First-principles data

compound & symmetry & case & method & remark & result \\
\hline
stannite-type AZTS & - & (001) in-plane biaxial strain of +1.5% & GGA-PBEsol & - & lowest optical phonon at the zone centre (negative if imaginary) 46.37 cm⁻¹ \\
Ga5P2As2Sb & R3m & at 1.5 GPa & r2SCAN meta-GGA & without LO-TO splitting & highest zone-center phonon 379 cm-1 \\
Cd$_{2}$Pb$_{2}$AsP$_{2}$Sb & C2 & - & DFT-LDA & doubtful: it includes the strain energy of another functional's geometry & formation energy 0.1 eV/atom \\
RbCaSbCl$_{6}$ & P312 & - & HSE06 hybrid DFT & - & volume 35 Å³/atom \\
Rb3SeO4H & P-43m & - & GGA-PBEsol & - & volume 22 Å³/atom \\
MoAu & Pmmn & - & r2SCAN meta-GGA & - & density 14.69 g/cm³; mean distance to the nearest neighbour 2.732 Å; lattice constant a 3.323 Å; lattice constant b 3.324 Å; lattice constant c 5.994 Å; mean distance from the Mo site to its 12 nearest neighbours 2.895 Å \\
SnCl$_{3}$Br & Pmn2$_{1}$ & - & optB88-vdW & - & lowest optical phonon at the zone centre (negative if imaginary) 16.69 cm⁻¹ \\
ZrTiS$_{6}$ & Pm & [010]–[001] shear strain: +1.8% & rVV10 & - & theoretical smallest direct gap 0.681 eV \\
In$_{2}$B$_{4}$As$_{3}$Bi$_{3}$ & P3m1 & - & HSE06 hybrid DFT & - & volume 22 Å³/atom \\
Pt$_{7}$Al & Fm-3m & - & r2SCAN meta-GGA & - & density 19.21 g/cm³; mean distance to the nearest neighbour 2.771 Å; lattice constant a 7.838 Å; mean distance from the Pt site to its 12 nearest neighbours 2.771 Å \\
CsK$_{4}$Cl$_{5}$ & Immm & - & r2SCAN meta-GGA & - & theoretical smallest direct gap 5.584 eV \\
Al$_{3}$PAs$_{2}$ & P3m1 & - & PET-OMAD-S (machine-learned potential) & - & lowest optical phonon at the zone centre (negative if imaginary) 59.95 cm⁻¹; mean lattice thermal conductivity at 300 K 43.27 W/(m K); lattice thermal conductivity across the c axis at 300 K 48.05 W/(m K); lattice thermal conductivity along the c axis at 300 K 33.71 W/(m K); mean lattice thermal conductivity at 300 K with a single isotope of each element 43.27 W/(m K) \\